Task: estimate the WC result for Sr2BiSbO4BrCl in Pm (at 8 GPa).
Answer: mean electron effective mass 0.64 m_e

Task: estimate the HLE17 result for Ge2ZnO2Cl2 in C2/m.
Answer: mean electron effective mass 0.77 m_e